r2SCAN gives Ta-doped Σ13 (510)[001] symmetric tilt grain boundary in bcc Mo (one solute atom per 0.76 nm²) (remark: not checked against measurements) an E_seg^FS (substitutional site in bulk Mo → as-cleaved surface site, negative = bound) of 0.29 eV.